First-principles data

crystal; symmetry; case; theory; remark; result
Rh2Si; Pnma; 0.2 at.% excess Si; PBEsol + dilute-defect thermodynamics; the same calculation in r2SCAN missed its lab check on diffusion in compounds; "apparent activation energy for diffusion parallel to c by the Rh vacancy mechanism at 300 °C, formation and migration energies combined 2.36 eV; Q_eff ∥ c (300 °C, Si antisite-vacancy pair, formation + migration) 1.71 eV; Ea,eff for Rh_i-mediated diffusion along [001] at 300 °C (formation + migration) 5.77 eV; Ea,eff for Si_i-mediated diffusion along [001] at 300 °C (formation + migration) 3.28 eV"
RhSi; Pnma; 0.2 at.% excess Rh; r2SCAN + dilute-defect thermodynamics; "this method missed its lab check on diffusion in compounds; a lower path may exist"; "apparent activation energy for diffusion parallel to c by the Rh vacancy mechanism at 300 °C, formation and migration energies combined 7.15 eV; Q_eff ∥ c (300 °C, Rh antisite-vacancy pair, formation + migration) 1.54 eV; Q_eff ∥ c (300 °C, Si antisite-vacancy pair, formation + migration) 12.25 eV; effective activation energy for divacancy-mediated diffusion along the c axis at 300 °C (formation + migration) 5.55 eV; Ea,eff for Rh_i-mediated diffusion along [001] at 300 °C (formation + migration) 3.69 eV"